crystal & space group & case & functional & result \\
\hline
Y2Te3 & Fddd & at 300 K & r2SCAN+rVV10 & phonon frequency below which 50% of the heat is carried for a grain size of 100 nm 40 cm-1; phonon frequency below which 90% of the heat is carried for a grain size of 100 nm 115 cm-1 \\
Rb2Se3 & Cmc21 & at 300 K & r2SCAN+rVV10 & frequency ω at which the normalized cumulative κL reaches 50% 27 cm-1; frequency ω at which the normalized cumulative κL reaches 90% 62 cm-1 \\